Calculated properties

compound & space group & system & theory & volume [Å³/atom] \\
\hline
orthorhombic ordered In0.5Al0.5As0.5P0.5 & Pmm2 & +1% uniaxial strain parallel to [100] & PET-OMAD-S (machine-learned potential) & 24.1 \\
GaTaCGe & R3m & - & PET-OMAD-S (machine-learned potential) & 16.8 \\
antiperovskite Sr3SnO & Pm-3m & - & DFT (r2SCAN) & 27.4 \\
NaCl-type lanthanum monoxide & - & - & PET-MAD-S 1.6 (machine-learned potential) & 17.1 \\